Simulation summary

* F₆GaTi (space group R3̄), point defect Cuᵢ⁰, 32-atom cell: r2SCAN largest displacement of a host atom 1.044 Å
* AsSe₃Y₄ (space group Pm3̄m), point defect Yᵢ⁰, 32-atom cell: r2SCAN largest displacement of a host atom 0.879 Å
* GaIn₂P₃ (space group Pmn2₁), point defect Pᵢ⁰, 24-atom cell: r2SCAN largest displacement of a host atom 1.171 Å
* As₄Ni₂Pd₂TiZr₂ (space group P1), point defect Niᵢ⁰, 33-atom cell: r2SCAN largest displacement of a host atom 0.062 Å
* Pb4SeTe3 (space group Pm), neutral Pb interstitial, 32-atom cell: r2SCAN largest displacement of a host atom 0.675 Å
* Cu₂NiO₄Sn (space group P2/m), point defect Oᵢ⁰, 32-atom cell: r2SCAN largest displacement of a host atom 0.325 Å
* PPt₈Y₂ (space group Cm), point defect Oᵢ⁰, 33-atom cell: r2SCAN largest displacement of a host atom 0.353 Å
* In₃Se₈Sn₃ (space group R3̄m), point defect Heᵢ⁰, 28-atom cell: r2SCAN largest displacement of a host atom 0.039 Å